| Crystal | Space group | Functional | Volume [Å³/atom] |
|---|---|---|---|
| AgNi2Co3 intermetallic | P4/mmm, tetragonal | MACE-MPA-0 (machine-learned potential) | 12.2 |
| platinum silicide PtSi2 | Fm-3m, cubic | vdW-DF-C09 | 16.4 |